Na3Sr3Sb2Bi, (10-10) film, about 14 Å thick (on the ordered crystal's own axes)
functional: r²SCAN
VBM depth below vacuum: 2.89 eV

InGaAl2N4 [I-42m], Mg_{Al}, substituted fraction x = 1/8
functional: r²SCAN
substitution energy: 3.18 eV